Computed values

DFT (r2SCAN) predicts that VMoPt4 (Pmmm) has an incompressibility of 269 GPa.
DFT (r2SCAN) predicts that tetragonal Zr8Ru3Zn (P4/mmm, #123) has an incompressibility of 132 GPa.
DFT (r2SCAN) gives orthorhombic TbCrB4 (Pbam, #55) an incompressibility of 205 GPa.
r2SCAN+U gives rhombohedral BaNiCo3O8 (R-3m, #166) an incompressibility of 74 GPa.
DFT (r2SCAN) gives SrNi2Ga5 (Immm) an incompressibility of 80 GPa.
DFT (r2SCAN) gives cubic Pt6CuSn (Fm-3m, #225) an incompressibility of 232 GPa.
DFT (r2SCAN) predicts that monoclinic CuZn2IrO6 (P21/c, #14) has an incompressibility of 152 GPa.
DFT (r2SCAN) predicts that tetragonal SrPtZnSi2 (I-4m2, #119) has an incompressibility of 101 GPa.
DFT (r2SCAN) predicts that hexagonal MnPtAl (P63/mmc, #194) has an incompressibility of 153 GPa.
DFT (r2SCAN) predicts that tetragonal Ti4Sn2N (I4/mmm, #139) has an incompressibility of 124 GPa.
DFT (r2SCAN) predicts that CaPd2O4 (I41/a) has an incompressibility of 107 GPa.
r2SCAN+rVV10 gives C14H9BrOS (P21) an incompressibility of 13 GPa.
DFT (r2SCAN) predicts that cubic Ta15W (Pm-3m, #221) has an incompressibility of 208 GPa.
DFT (r2SCAN) predicts that CaRhN (P4/mmm) has an incompressibility of 113 GPa.
r2SCAN+U predicts that monoclinic vanadium oxydifluoride (C2, #5) has an incompressibility of 31 GPa.
DFT (r2SCAN) gives monoclinic LaCuAl11 (C2/m, #12) an incompressibility of 86 GPa.
DFT (r2SCAN) predicts that orthorhombic Nb6WIr (Amm2, #38) has an incompressibility of 219 GPa.
DFT (r2SCAN) gives monoclinic Cu2Au8In (C2/m, #12) an incompressibility of 140 GPa.
DFT (r2SCAN) predicts that YZrB4 (P6/mmm) has an incompressibility of 202 GPa.
DFT (r2SCAN) gives orthorhombic Sc2Si3 (Fdd2, #43) an incompressibility of 108 GPa.
DFT (r2SCAN) gives orthorhombic Sc3Al4 (Immm, #71) an incompressibility of 83 GPa.
DFT (r2SCAN) predicts that orthorhombic Zr3Ni4Ge4 (Immm, #71) has an incompressibility of 166 GPa.
r2SCAN+U gives triclinic NiV3(PO4)6 (P1, #1) an incompressibility of 63 GPa.
DFT (r2SCAN) predicts that olivine-type LiScGeO4 has an incompressibility of 104 GPa.
DFT (r2SCAN) predicts that Ce2MgNi2 (P4/mbm) has an incompressibility of 68 GPa.
DFT (r2SCAN) gives CsCr5Se8 (C2/m) an incompressibility of 52 GPa.
r2SCAN+U+rVV10 predicts that triclinic MgV6O5F19 (P1, #1) has an incompressibility of 36 GPa.
DFT (r2SCAN) gives tetragonal Ca2NiPd3Ge4 (P-4m2, #115) an incompressibility of 100 GPa.
DFT (r2SCAN) predicts that monoclinic Ba3AgZn3 (C2/m, #12) has an incompressibility of 23 GPa.
DFT (r2SCAN) predicts that rhombohedral Pd2Zn3 (R-3m, #166) has an incompressibility of 138 GPa.
DFT (r2SCAN) gives monoclinic Nb2V2W3 (C2/m, #12) an incompressibility of 231 GPa.
DFT (r2SCAN) gives monoclinic MnNi4Si (C2/m, #12) an incompressibility of 201 GPa.